We ran DFT-PBEsol on the (110) surface of AuAgSb (F-43m) (9.1 Å film) and found that its specific surface energy is 0.62 J m-2.
We ran SevenNet-0 (machine-learned potential) on La2YIrO7 (Ama2) and found that its θD from the mean sound velocity is 377.3 K.
We ran r2SCAN+D3(BJ) on N substituting for Te (next to 3 Sb) in BiSb2Te3 (P-3m1) (1 in 18) (remark: doubtful) and found that its substitutional energy is 2.35 eV.
When the (100) TiAl6 surface (C2/m, #12) (4.7 Å thick film) is calculated with TM (remark: doubtful), the DOS within ~0.2 eV of EF is 0.613 states/eV per atom.
When Cu substituting for Ge in WGe2 (I4/mmm) (1 in 18) is calculated with DFT (r2SCAN), the DOS within ~0.4 eV of EF is 0.298 states/eV per atom.
When the (100) surface of CsAuS (Cmcm) (10.4 Å film) is calculated with DFT-PBEsol, the ionization energy is 4.00 eV.
When Mn3AuN (Pm-3m, #221) is calculated with hybrid DFT (HSE06) (remark: not the ground state), the DOS within ~0.4 eV of EF is 0.177 states/eV per atom, the spin polarisation in the vicinity of the Fermi level is -41.90 % and the max. atomic spin moment ms is 3.719 Bohr magnetons.
When NiSn2 (Pnma, #62) is calculated with DFT (r2SCAN), the ΔEf is -0.05 eV per atom.
When a neutral O vacancy (5-fold site) in K3Mn2O8 (R-3m) (26-atom cell, from the pure elements) is calculated with DFT-PBEsol, the E_form is 1.85 eV.
When a freestanding sheet of AsP3 (Pm, #6) (2 ML) is calculated with SCAN+rVV10 (remark: doubtful), the conduction band minimum below the vacuum level is 4.11 eV.
When the (110) Mg2CdN2 surface (I4/mmm, #139) (4.4 Å thick film) is calculated with DFT-PBEsol, the calculated electronic band gap is 0.60 eV.
We ran AM05 on the (001) HfTiSi surface (P4/nmm, #129) (14.5 Å thick film) and found that its E_vac − EF is 2.95 eV.